Calculated properties

Within PET-OMAD-S (machine-learned potential), Mg$_2$PtPd$_3$ (Cmmm, #65) is found to have a frequency of the lowest Γ-point optical mode (negative values denote imaginary frequencies) of 103.0 cm-1. Sn$_5$Si$_3$Ge$_2$ (Cm, #8) was studied in r2SCAN meta-GGA, where its heat of formation equals 0.1 eV/atom. Within DFT (PBEsol), a (010) slab of Cd$_3$Hg$_2$S$_2$Te$_3$ (Cm, #8) (6.6 Å film) is found to have a theoretical band gap of 1.2 eV. Within HISS+SOC, a (100)-oriented film of Pd$_2$Au$_6$Al (about 14 Å thick (on the ordered crystal's own axes)) (remark: doubtful) is found to have a WF of 5.0 eV. A (11-20) slab of CaHgO$_2$ (P6$_3$/mmc, #194) (7.1 Å film) was studied in DFT (PBEsol), where its E$_{vac}$ − E$_{CBM}$ equals 2.6 eV. Within DFT (PBEsol), a P$_{\mathrm{O}}$ center (site 1 of 2) in trirutile WV$_2$O$_6$ (1 in 24) is found to have an electronic density of states near the Fermi level (within about 0.4 eV) of 0.528 states/eV per atom, a spin polarization P close to the Fermi level of 37.97 %, a net μ$_{spin}$ per cell of 7.73 μ_B and a largest on-site spin moment of 1.118 μ_B. Within r2SCAN meta-GGA, a neutral V$_{\mathrm{Ni}}$ center (9-fold site) in HfNiAl (P-62m, #189) (27-atom cell) is found to have an electronic density of states near the Fermi level (within about 0.4 eV) of 0.482 states/eV per atom. CdHgGeSiP$_4$ (I-4, #82) was studied in r2SCAN meta-GGA, where its K$_0$ equals 79 GPa. A neutral V$_{\mathrm{Pb}}$ center (site 4 of 4) in Pb$_7$Se$_5$Te$_2$ (C2/m, #12) (42-atom cell, from the pure elements) was studied in MACE-MPA-0 (machine-learned potential), where its formation enthalpy equals 1.4 eV. Within r2SCAN+D3(BJ), the (010) surface of SrCa5Se6 (C2/m) (12.6 Å film) is found to have a theoretical E$_g$ (direct) of 2.243 eV. Within HSE06 hybrid DFT, a (100) slab of TaIrO$_4$ (C2/m, #12) (17.8 Å film) is found to have a theoretical band gap of 2.4 eV. Within DFT-LDA, a P$_{\mathrm{Si}}$ center (site 2 of 5) in Sn$_2$Si$_5$ (C2/m, #12) (1 in 30) (remark: doubtful: it includes the strain energy of another functional's geometry) is found to have a substitution energy E$_{sub}$ of 0.4 eV. Within DFT (PBEsol), an Ag$_{\mathrm{Pt}}$ center in BaPtSi$_3$ (I4mm, #107) (1 in 5) is found to have an electronic density of states near the Fermi level (within about 0.4 eV) of 0.318 states/eV per atom. A Ga$_{\mathrm{Sn}}$ center (7-fold site) in Pd$_2$NiSn$_4$ (R-3m, #166) (1 in 16) was studied in r2SCAN meta-GGA, where its electronic density of states near the Fermi level (within about 0.4 eV) equals 0.354 states/eV per atom. A neutral V$_{\mathrm{Se}}$ center (site 3 of 3) in Y$_6$ZnSe$_5$ (C2/m, #12) (36-atom cell) was studied in HSE06 hybrid DFT, where its electronic density of states near the Fermi level (within about 0.4 eV) equals 0.320 states/eV per atom. A neutral V$_{\mathrm{Mn}}$ center in CuMn$_4$GaSe$_8$ (I-4m2, #119) (28-atom cell, from the pure elements) was studied in PET-OMat-S (machine-learned potential), where its formation enthalpy equals 1.6 eV. W substituting for Bi in Ag2SnBiTe4 (P2/m) (1 in 4) was studied in HSE06 hybrid DFT (remark: doubtful: a missing or small moment may come from starting with too little spin, or none), where its electronic density of states near the Fermi level (within about 0.4 eV) equals 0.232 states/eV per atom. Within r2SCAN meta-GGA, PdNi$_2$Sn$_4$ (C2/m, #12) is found to have a volume of 19 Å^3/atom. A neutral V$_{\mathrm{Pt}}$ center (site 3 of 4) in Pt$_4$S$_2$Se$_5$Te (P3m1, #156) (36-atom cell, from the pure elements) was studied in HSE06+D3(BJ) (remark: doubtful: it includes the strain energy of another functional's geometry), where its formation enthalpy equals 4.6 eV. A (001) slab of AgZn$_4$ (C2/m, #12) (11.6 Å film) was studied in r2SCAN meta-GGA, where its nearest-neighbor distance averaged over all atoms equals 2.585 Å, its film thickness measured between the outermost atomic centers equals 9.608 Å and its smallest interatomic separation equals 2.465 Å. A (100) slab of AuSn$_5$P$_4$ (I4/mmm, #139) (7.8 Å film) was studied in HSEsol (remark: doubtful), where its electronic density of states near the Fermi level (within about 0.2 eV) equals 0.309 states/eV per atom. Ti$_3$Nb$_2$C$_4$ (C2/m, #12) was studied in r2SCAN meta-GGA, where its volume equals 12 Å^3/atom. A neutral Nb vacancy in NbSi (P213) (32-atom cell) was studied in DFT-LDA, where its electronic density of states near the Fermi level (within about 0.4 eV) equals 0.583 states/eV per atom. Within r2SCAN meta-GGA, RbLiPbCl$_6$ (P312, #149) is found to have a lattice constant a of 6.613 Å and a unit-cell parameter c of 7.339 Å.